{"formula": "gaseous CrCl3⁻", "case": "quintet, anion of: chromium trichloride", "xc": "ωB97X-D3(BJ)", "shortest centre–ligand Cr–Cl bond distance [angstrom]": 2.267, "longest center-to-ligand Cr–Cl distance [angstrom]": 2.293, "smallest angle subtended at chromium by two bonded chlorine atoms [°]": 111, "largest chlorine–chromium–chlorine bond angle [°]": 137}